Simulation summary

formula & method & log10(k$_f$/s⁻¹) at 200 °C & log10(k$_f$/s⁻¹) at 300 °C & log10(k$_f$/s⁻¹) at 400 °C & log10 of the backward rate constant in site⁻¹ s⁻¹ at 300 °C and unit coverages \\
\hline
the reaction CHCCHCHCC* → CCCHCHCC* + H* on Rh(100) & harmonic transition-state theory on RPBE//rev-vdW-DF2 & 5.6 & 7.0 & 8.0 & 7.1 \\